{"formula": "clean monoclinic HfO₂(001) surface", "case": "surface Hf atom (bonded to 6 O; 0.9 Å below the adsorbate-free surface's top heavy atom) beside reacted SiF4 (split into F3Si (on Hf and O) and F (on Hf)), adsorbate coverage of 0.95 per nm²", "xc": "HSE06 ΔSCF on r2SCAN+rVV10 geometries", "remark": "its lab check passed, but had no case like this; the surface is metastable, as it has a lower form; its calibration, in a metal, may not carry over; other products may be lower; less sure for a transition metal in a compound", "core-level Hf 4f7/2 binding energy (from the vacuum level of the adsorbate-free surface, calibrated to one measured line) [eV]": 22.12}